First-principles data

When gaseous CoI(CO)2 (name: dicarbonyliodocobalt) is calculated with ωB97X-D3(BJ), the d(Co–I) is 2.449 angstrom, the distance from the cobalt centre to a ligand carbon atom is 1.901 angstrom, the C-Co-C bond angle is 103 degrees and the C–Co–I angle is 129 degrees.